{"formula": "tetragonal Ba2RuNbO6", "sg": "#123", "xc": "DFT-PBEsol", "net spin moment [μB/atom]": 0.11}
{"formula": "tetragonal NaBiTe2", "sg": "#123", "xc": "DFT (LDA)", "atomic volume [Å3/atom]": 30.4}
{"formula": "hexagonal TaRuC2", "sg": "#174", "xc": "DFT-PBEsol", "formation energy per atom [eV per atom]": 0.40}
{"formula": "NiSi", "sg": "Pmmn", "case": "-4.5% uniaxial strain along [001], other dimensions held", "xc": "DFT-r2SCAN", "lowest zone-center optical phonon frequency (negative if imaginary) [cm^-1]": 197.1}